DFT results

| formula | system | theory | remark | C_Q (e²qQ/h) of ¹⁷O [MHz] | EFG tensor asymmetry |
|---|---|---|---|---|---|
| amorphous In-Ga-Zn oxide (In:Ga:Zn = 1:2:1) | O atom (bonded to 1 Ga and 2 Zn; 3.97 Å from the defect) at an O vacancy holding one H (charge -1; as H on metal; the missing O was bonded to 1 In, 1 Ga and 1 Zn; nearest metals Ga at 1.6 Å, Zn at 1.7 Å, In at 2.5 Å, Zn at 3.2 Å and Ga at 3.2 Å) | r²SCAN | such values missed their lab check; a learned potential made the glass; metals trap two of the electrons, and in HSE06 such forms are almost never as stable as charge +1 | 5.21 | 0.14 |